compound  symmetry  method  result
triclinic C14H13N3O4S2  No. 2  r2SCAN+rVV10  hole mass m_h at 2° off the b-axis 1.3 m_0; m_h at 2° to the (100) plane normal 20 m_0
C20H10Br2N2  C2/c  r2SCAN+rVV10  hole eff. mass (2° from ab-plane normal) 1.5 m_0; m_h at 2° to [100] 3.5 m_0